{"formula": "Ba4SrO5", "sg": "I4/m", "case": "La on Ba's site, in the growth that favours it most", "xc": "r2SCAN with HSE06 band edges", "remark": "further charges may be stable", "formation energy for E_F in the middle of the band gap [eV]": -1.61}
{"formula": "WO3", "sg": "P21/c", "case": "Nb on W's site, in the growth that favours it most", "xc": "r2SCAN with HSE06 band edges", "formation energy for E_F in the middle of the band gap [eV]": 1.14}
{"formula": "orthorhombic Y2TiO5", "sg": "Pnma", "case": "Ti_{i}, under the most favorable growth conditions for the defect", "xc": "r2SCAN with HSE06 band edges", "remark": "further charges may be stable", "formation energy for E_F in the middle of the band gap [eV]": -0.97}
{"formula": "HfO2", "sg": "Pca21", "case": "interstitial Mg, in the growth that favours it most", "xc": "r2SCAN with HSE06 band edges", "remark": "further charges may be stable", "formation energy for E_F in the middle of the band gap [eV]": 1.38}
{"formula": "yavapaiite-type BaGe(PO4)2", "case": "Sb_{Ge}, under the most favorable growth conditions for the defect", "xc": "r2SCAN with HSE06 band edges", "formation energy for E_F in the middle of the band gap [eV]": 0.51}
{"formula": "Cd2OSe", "sg": "I-42d", "case": "Se_{i}, under the most favorable growth conditions for the defect", "xc": "r2SCAN with HSE06 band edges", "formation energy for E_F in the middle of the band gap [eV]": 1.34}
{"formula": "monoclinic AlNbO4", "sg": "C2/m", "case": "Tb_{Nb}, under the most favorable growth conditions for the defect", "xc": "r2SCAN with HSE06 band edges", "remark": "further charges may be stable", "formation energy for E_F in the middle of the band gap [eV]": 4.38}
{"formula": "Hf3O3N2", "sg": "Cmcm", "case": "Al_{Hf}, Wyckoff position 4c at (0, 0.19, 0.25), growth conditions giving the defect its lowest formation energy", "xc": "r2SCAN with HSE06 band edges", "remark": "further charges may be stable", "formation energy for E_F in the middle of the band gap [eV]": 1.90}
{"formula": "SrBi2O6", "sg": "P-31m", "case": "W on Bi's site, in equilibrium with the phases into which the crystal would decompose", "xc": "r2SCAN with HSE06 band edges", "formation energy for E_F in the middle of the band gap [eV]": 0.35}
{"formula": "H-type La2Si2O7", "sg": "P-1", "case": "As_{Si}, 2i, frac. coords. 0.16 0.81 0.09, growth conditions minimizing the defect's E_form", "xc": "r2SCAN with HSE06 band edges", "formation energy for E_F in the middle of the band gap [eV]": 0.79}
{"formula": "Ga4SiO8", "sg": "C2/m", "case": "Mn_{Ga}, 4i, frac. coords. 0.46 0 0.28, growth conditions minimizing the defect's E_form", "xc": "r2SCAN with HSE06 band edges", "remark": "further charges may be stable", "formation energy for E_F in the middle of the band gap [eV]": 1.32}
{"formula": "KNaLaNbO5", "sg": "P4/nmm", "case": "Ti_{Nb}, under the most favorable growth conditions for the defect", "xc": "r2SCAN with HSE06 band edges", "remark": "further charges may be stable", "formation energy for E_F in the middle of the band gap [eV]": -0.29}
{"formula": "LaBiCu2O2Se2", "sg": "P4mm", "case": "Pb_{Bi}, under the most favorable growth conditions for the defect", "xc": "r2SCAN with HSE06 band edges", "formation energy for E_F in the middle of the band gap [eV]": 0.17}
{"formula": "ordered Hf0.75Ti0.25O2", "sg": "I-42m", "case": "N_{O}, 8i, frac. coords. 0.22 0.22 0.41, growth conditions minimizing the defect's E_form", "xc": "r2SCAN with HSE06 band edges", "remark": "further charges may be stable", "formation energy for E_F in the middle of the band gap [eV]": 1.96}
{"formula": "Ba3Sb2O", "sg": "Pbam", "case": "S on O's site, in the growth that favours it most", "xc": "r2SCAN+rVV10 with HSE06 band edges", "formation energy for E_F in the middle of the band gap [eV]": 0.30}
{"formula": "Ag2HfF6", "sg": "P-62m", "case": "Nb_{Hf}, under the most favorable growth conditions for the defect", "xc": "r2SCAN with HSE06 band edges", "remark": "further charges may be stable", "formation energy for E_F in the middle of the band gap [eV]": 1.25}
{"formula": "Ba4B2ON4", "sg": "Cmce", "case": "K_{Ba}, 8f site at (0, 0.19, 0.31), most favorable growth conditions for the defect", "xc": "r2SCAN with HSE06 band edges", "remark": "further charges may be stable", "formation energy for E_F in the middle of the band gap [eV]": 0.78}
{"formula": "Wadsley–Roth Nb9O21(PO4)", "sg": "I-4", "case": "Mn_{Nb}, 8g position, fractional coordinates 0.11, 0.22, -0.01, growth environment where the defect forms most readily", "xc": "r2SCAN with HSE06 band edges", "remark": "further charges may be stable; By its imaginary polar vibration the perfect crystal would distort at 0 K, and these numbers are for the undistorted form", "formation energy for E_F in the middle of the band gap [eV]": 1.56}
{"formula": "ZnWO4", "sg": "P2/c", "case": "Nb_{W}, under the most favorable growth conditions for the defect", "xc": "r2SCAN with HSE06 band edges", "formation energy for E_F in the middle of the band gap [eV]": 0.61}
{"formula": "BaAu2O4", "sg": "I41/a", "case": "Ba_{i}, in equilibrium with the host's decomposition products", "xc": "r2SCAN with HSE06 band edges", "remark": "further charges may be stable", "formation energy for E_F in the middle of the band gap [eV]": 5.50}
{"formula": "tetragonal perovskite BaTiO3", "case": "Ba_{i}, under the most favorable growth conditions for the defect", "xc": "r2SCAN with HSE06 band edges", "remark": "By its imaginary polar vibration the perfect crystal would distort at 0 K, and these numbers are for the undistorted form", "formation energy for E_F in the middle of the band gap [eV]": 5.46}
{"formula": "BaBi2O6", "sg": "P-31m", "case": "Bi on Ba's site, in equilibrium with the phases into which the crystal would decompose", "xc": "r2SCAN with HSE06 band edges", "formation energy for E_F in the middle of the band gap [eV]": 0.66}
{"formula": "Ca4Ta2O9", "sg": "P21/c", "case": "W_{Ta}, Wyckoff position 4e (0.33, 0.51, 0.16), at the chemical potential limit most favorable to the defect", "xc": "r2SCAN with HSE06 band edges", "remark": "further charges may be stable", "formation energy for E_F in the middle of the band gap [eV]": -0.67}
{"formula": "WOF4", "sg": "I4", "case": "Cl_{O}, under the most favorable growth conditions for the defect", "xc": "r2SCAN+rVV10 with HSE06 band edges", "remark": "further charges may be stable", "formation energy for E_F in the middle of the band gap [eV]": 0.15}